| crystal | symmetry | theory | result |
|---|---|---|---|
| NaScVBr6 | P-31c | r2SCAN+U+rVV10 | main component V_zz of the EFG tensor at Br -15.0 ×10²¹ V/m²; asymmetry parameter of the electric field gradient at Br 0.05; magnitude of the Br quadrupole coupling constant 112 MHz; highest Br NQR frequency 55.8 MHz |
| Na3Tl3SnCl8 | R-3m | r2SCAN+rVV10 | main component V_zz of the EFG tensor at Na -0.122 ×10²¹ V/m²; asymmetry parameter of the electric field gradient at Na 0.92; magnitude of the Na quadrupole coupling constant 0.308 MHz; highest Na NQR frequency 0.174 MHz; main component V_zz of the EFG tensor at Tl -6.65 ×10²¹ V/m²; asymmetry parameter of the electric field gradient at Tl 0.02 |
| LaY2Au2Zn2Si4 | Immm | r²SCAN | main component V_zz of the EFG tensor at Zn 2.55 ×10²¹ V/m²; asymmetry parameter of the electric field gradient at Zn 0.93; magnitude of the Zn quadrupole coupling constant 7.52 MHz; highest Zn NQR frequency 2.01 MHz |
| Hf2TiNi4As4 | Pm | r²SCAN | main component V_zz of the EFG tensor at Ti -2.16 ×10²¹ V/m²; asymmetry parameter of the electric field gradient at Ti 0.41; magnitude of the Ti quadrupole coupling constant 12.9 MHz; highest Ti NQR frequency 2.71 MHz |